Calculated properties

According to DFT (r2SCAN), SrMg8Ag4 (I4/mmm) has a compression modulus of 50 GPa.
According to r2SCAN+rVV10, Ca₇TeBr₁₂ (R3̄) has a compression modulus of 19 GPa.
At the DFT (r2SCAN) level, SrCu3Al5 (Cmcm) shows a compression modulus of 84 GPa.
According to DFT (r2SCAN), TcSb₂ (Pnnm) has a compression modulus of 113 GPa.